First-principles data

1. cubic Ir [Fm-3m, no. 225], (111) cleavage through a layer of substitutional Au on Ir sites, 1 Au per 4 primitive in-plane unit cells (planar density 3.91 × 10¹⁴ cm⁻²), electrically neutral cell, fracture plane between layers initially 2.22 Å apart: r2SCAN unrelaxed W<sub>sep</sub> at large separation 4.390 J/m2
2. hexagonal Zn [P6<sub>3</sub>/mmc, no. 194], decohesion between adjacent (11-20) planes, fracture between adjacent planes of atoms initially 1.30 Å apart: r2SCAN rigid decohesion energy at an opening of 1.05 Å 1.413 J/m2, rigid decohesion energy at an opening of 1.4 Å 1.792 J/m2, rigid decohesion energy at an opening of 1.9 Å 2.148 J/m2, rigid decohesion energy at an opening of 2.6 Å 2.415 J/m2, rigid decohesion energy at an opening of 3.6 Å 2.574 J/m2, unrelaxed W<sub>sep</sub> at large separation 2.627 J/m2
3. tetragonal MoSi<sub>2</sub> [I4/mmm, no. 139], (001) cleavage through a layer of substitutional Cu on Mo sites, C11b-type structure, Cu coverage 2.44 nm⁻² (1 per 4 in-plane primitive cells), neutral supercell, cut across a 1.33 Å interplanar gap, both faces Si-terminated: r2SCAN rigid decohesion energy at an opening of 0.25 Å 0.365 J/m2, rigid decohesion energy at an opening of 0.45 Å 0.932 J/m2, rigid decohesion energy at an opening of 0.53 Å 1.178 J/m2, rigid decohesion energy at an opening of 0.65 Å 1.545 J/m2, rigid decohesion energy at an opening of 0.9 Å 2.251 J/m2, rigid decohesion energy at an opening of 1.4 Å 3.267 J/m2
4. Cu [Fm-3m], cleavage through a sheet of Ru on Cu sites in the (111) plane, 6.03 Ru per nm² or 1 per 3 primitive cells of the plane, neutral cell, cut between atomic planes 2.06 Å apart: r2SCAN rigid decohesion energy at an opening of 0.25 Å 0.308 J/m2, rigid decohesion energy at an opening of 0.45 Å 0.771 J/m2, rigid decohesion energy at an opening of 0.65 Å 1.250 J/m2, rigid decohesion energy at an opening of 0.9 Å 1.771 J/m2, rigid decohesion energy at an opening of 1.4 Å 2.493 J/m2, rigid decohesion energy at an opening of 2.2 Å 3.032 J/m2
5. tetragonal Pt<sub>2</sub>Si [I4/mmm, no. 139], decohesion between adjacent (001) planes, fracture surfaces ending in Si and Pt layers respectively, originally 1.49 Å apart: r2SCAN rigid decohesion energy at an opening of 0.15 Å 0.115 J/m2, rigid decohesion energy at an opening of 0.3 Å 0.397 J/m2, rigid decohesion energy at an opening of 0.45 Å 0.768 J/m2, rigid decohesion energy at an opening of 0.6 Å 1.173 J/m2, rigid decohesion energy at an opening of 0.8 Å 1.706 J/m2, rigid decohesion energy at an opening of 1.05 Å 2.291 J/m2
6. cubic SrF<sub>2</sub> [Fm-3m, no. 225], decohesion between adjacent (110) planes, fluorite structure, cleaved between atomic layers 2.05 Å apart, both surfaces terminated by Sr and F: r2SCAN rigid decohesion energy at an opening of 0.15 Å 0.049 J/m2, rigid decohesion energy at an opening of 0.3 Å 0.161 J/m2, rigid decohesion energy at an opening of 0.45 Å 0.304 J/m2, rigid decohesion energy at an opening of 0.52 Å 0.374 J/m2, rigid decohesion energy at an opening of 0.6 Å 0.454 J/m2, rigid decohesion energy at an opening of 0.8 Å 0.644 J/m2
7. cubic AlNi [Pm-3m, no. 221], (110) cleavage through a layer of substitutional Al on Ni sites, Al coverage 2.16 nm⁻², or 1 per 4 primitive cells of the plane, charge-neutral cell, cleaved across a 2.02 Å interplanar gap, both faces terminated by Ni and Al: r2SCAN rigid decohesion energy at an opening of 0.25 Å 0.306 J/m2, rigid decohesion energy at an opening of 0.45 Å 0.787 J/m2, rigid decohesion energy at an opening of 0.52 Å 0.973 J/m2, rigid decohesion energy at an opening of 0.65 Å 1.316 J/m2, rigid decohesion energy at an opening of 0.9 Å 1.921 J/m2, rigid decohesion energy at an opening of 1.4 Å 2.751 J/m2
8. cubic InAs [F-43m, no. 216], decohesion between adjacent (111) planes, fracture surfaces ending in In and As layers respectively, originally 2.65 Å apart: r2SCAN rigid decohesion energy at an opening of 1.4 Å 1.486 J/m2, rigid decohesion energy at an opening of 1.9 Å 1.837 J/m2, rigid decohesion energy at an opening of 2.6 Å 2.056 J/m2, rigid decohesion energy at an opening of 3.6 Å 2.148 J/m2